At the r²SCAN level, CuZn2ScS4 [No. 156] shows a ΔHf of -1.23 eV atom⁻¹.
At the r²SCAN+rVV10 level, Li2PbF6 [No. 162] shows a ΔHf of -2.56 eV atom⁻¹.
At the r²SCAN level, Sc2Ni3Sn2 [No. 115] shows a ΔHf of -0.59 eV atom⁻¹.
According to r²SCAN, DyRh3B2 [No. 191] has a ΔHf of -0.79 eV atom⁻¹.
At the r²SCAN level, Eu2Co2SiN [No. 71] shows a ΔHf of -0.61 eV atom⁻¹.
According to r²SCAN, Ta3Be2 [No. 127] has a ΔHf of -0.20 eV atom⁻¹.
At the PBE level, CsRh2As2 [No. 139] shows a ΔHf of -0.62 eV atom⁻¹.
According to r²SCAN, CsBa3(N3)Te3 [P2/m] has a ΔHf of -1.33 eV atom⁻¹.
According to r²SCAN+U, CaFeO3 [No. 167] has a ΔHf of -2.22 eV atom⁻¹.
At the r²SCAN+rVV10 level, TlAlSi2P4 [P-42m] shows a ΔHf of 0.06 eV atom⁻¹.
According to r²SCAN, hexagonal LaBr3 [P63/m] (no spin) has a ΔHf of -2.31 eV atom⁻¹. In the lab, LaBr3 (P63/m) shows a formation enthalpy of -907.2 kJ/mol.
According to r²SCAN+rVV10, K2HfCl6 [I4/m] has a ΔHf of -2.32 eV atom⁻¹. Experimentally, K2HfCl6 (Fm-3m) has a formation enthalpy of -1957 kJ/mol (298 K).
According to r²SCAN+rVV10, CrTiO5 [No. 85] has a ΔHf of -2.39 eV atom⁻¹.
According to HSE06, RbSnTeCl [No. 25] has a ΔHf of -1.13 eV atom⁻¹.
At the r²SCAN level, RbMg(CO3)F [No. 189] shows a ΔHf of -2.45 eV atom⁻¹.
According to r²SCAN, CaCu5-type LaCu5 [No. 191] has a ΔHf of -0.14 eV atom⁻¹. Experiment gives LaCu5 (P6/mmm) a formation enthalpy of -75.7 kJ/mol (298 K).